Computed values

compound & symmetry & method & modulus of rigidity (G) [GPa] & tensile modulus [GPa] \\
\hline
Ca2 Ge1 Pd3 & R-3m, no. 166 & r2SCAN meta-GGA & 36 & 97 \\
Dy1 Mn8 Si1 & Cmcm, no. 63 & r2SCAN meta-GGA & 51 & 125 \\
Ge1 Pd1 V1 & Pnma, no. 62 & DFT (PBEsol) & 68 & 178 \\
LaO(O2) & Cmcm & r2SCAN meta-GGA & 38 & 101 \\